{"compound": "ordered Ga0.5Al1.5O3", "space_group": "R3", "system": "cell parameters taken from ScAl3O6", "method": "PBE", "hole effective mass mh* harmonically averaged over directions [m_0]": 1.847}
{"compound": "elpasolite Cs2LiYCl6", "space_group": "Fm-3m", "method": "WC", "remark": "doubtful", "hole effective mass mh* harmonically averaged over directions [m_0]": 1.436}
{"compound": "K2TaNbO6", "space_group": "P4/mmm", "method": "WC", "remark": "doubtful", "hole effective mass mh* harmonically averaged over directions [m_0]": 1.441}
{"compound": "LuNbO4", "space_group": "P-4m2", "method": "PW91", "hole effective mass mh* harmonically averaged over directions [m_0]": 1.416}